Calculated properties

TlGaS2 in C2/c / r²SCAN / me*: 0.49 m0